DFT results

crystal, symmetry, case, theory, remark, electron effective mass [mₑ]
SnGe₂SiSeS₇, "P1, #1", -, LAK, doubtful, 1.31
HfSrBaSe₄, "Pm, #6", -, BEEF-vdW, -, 0.66
TaSe2H, R3m, -, r2SCAN+D3(BJ), -, 0.57
HgAgSCl, "Pmma, #51", -, DFT-r2SCAN, -, 0.36
Ru₄Fe₂Ti₃Si₃, "Imm2, #44", -, DFT-r2SCAN, doubtful, 0.47
Mg₂Ra₂SbPH₂, "Pm, #6", -, DFT-PBEsol, -, 0.31
AlGaIn₂Te₄, "C2, #5", -, WC, -, 0.31
Al₂MgGeN₄, "I4̄2m, #121", -, DFT-r2SCAN, -, 0.33
BiSbSeTe₂, "Cm, #8", "nanosheet, 1L", rVV10, -, 0.09
MgZn3C4N8, R-3m, -, mBJ, -, 0.72
Zn2As2O7, P-1, -, DFT-PBEsol, -, 0.29
SnZrS₄, "C2/m, #12", "nanosheet, layer count 2", rVV10, -, 0.63
CuLaO₃, "Ama2, #40", -, r2SCAN-L, -, 2.46
SrMg2Sb2O8, P-3, -, optB88-vdW, -, 0.46
MgPbBaN₆Ge₆O₆, "R3, #146", -, DFT-PBEsol, -, 1.11
Lu₄YLa₃O₁₂, "Pm, #6", -, DFT-r2SCAN, doubtful, 2.56